Computed values

1. orthorhombic FeCo2Ni2Pt (space group Amm2, orthorhombic), 1/1 SL: DFT-r2SCAN (remark: doubtful: it includes the strain energy of another functional's geometry) E_f -0.12 eV per atom
2. cubic RbBaP (space group F-43m, cubic): PET-OMat-S (machine-learned potential) incompressibility 24 GPa
3. Zr4MnFe3 (space group P4/mmm): DFT-r2SCAN calculated band gap 0.00 eV
4. orthorhombic perovskite rubidium niobate: SevenNet-l3i5 (machine-learned potential) E_f -2.37 eV per atom
5. Po2Bi2S, sheet, two layers, parallel, Po over S: PET-MAD-S 1.6+D3(BJ) (machine-learned potential) bilayer binding energy 0.352 J m⁻²
6. CoRhIn4 (space group Pmmm), 2 + 2 superlattice: SevenNet-0 (machine-learned potential) E_f -0.17 eV per atom
7. tetragonal Sr2Cu2AlGaN2 (space group P4mm, tetragonal), 1/1 SL: PET-MAD-S 1.6 (machine-learned potential) incompressibility 81 GPa
8. hexagonal SnMgSeTe (space group P63mc, hexagonal): SG4 E_f -0.57 eV per atom
9. RbTlK2Cd2O4 (space group P4mm), 1 + 1 superlattice: DFT-PBEsol calculated band gap 0.56 eV
10. Pt2Cu3Ag3 (space group R-3m), 2 + 2 superlattice: PET-OMat-S (machine-learned potential) volume per atom 15.0 Å³ per atom
11. rhombohedral Hf2Fe3As2 (space group R3m, rhombohedral): vdW-DF2 (remark: doubtful: it includes the strain energy of another functional's geometry) E_f -0.12 eV per atom
12. anatase-type SnO2 (space group I41/amd): PBE0@PBE calculated band gap 3.96 eV; vs experimental value: SnO2 (P42/mnm): band gap = 3.6 eV (n-type)
13. monoclinic HfZrZnN (space group C2/m, monoclinic), 2/2 SL: DFT-HSE06 (remark: doubtful: it includes the strain energy of another functional's geometry) E_f -1.07 eV per atom
14. HfTiCo2B6 (space group Amm2), 1 + 1 superlattice: PBEsol+DMFT largest long-lived d-shell local moment in the paramagnetic state 0.084 μ_B, largest instantaneous d-shell moment m_inst 1.549 μ_B, ratio of the quasiparticle effective mass to the band mass 1.199
15. tetragonal LaNbVSi2C (space group P4/mmm, tetragonal), 2/2 SL: DFT-r2SCAN DOS near EF (about ±0.4 eV) 0.550 states/eV per atom
16. Heusler NbCo2Al (space group Fm-3m, cubic): MACE-MPA-0 (machine-learned potential) E_f -0.41 eV per atom